[transition-state theory with Eckart tunneling on ωB97M-V//ωB97X-D3(BJ)] gas-phase silylation Ir(Me-amd)(CO)2 + Si2H6 → Ir(SiH3)(CO)2 + SiH3N(C(CH3)(NCH3))(CH3), Me-amd: N,N'-dimethylacetamidinate (remark: not checked against measurements): log10 of the rate constant in cm³ molecule⁻¹ s⁻¹ (100 °C, high-pressure limit) = -21.2, log10 of the rate constant in cm³ molecule⁻¹ s⁻¹ (200 °C, high-pressure limit) = -20.0, log10 of the rate constant in cm³ molecule⁻¹ s⁻¹ (300 °C, high-pressure limit) = -19.1, log10 of the rate constant in cm³ molecule⁻¹ s⁻¹ (400 °C, high-pressure limit) = -18.5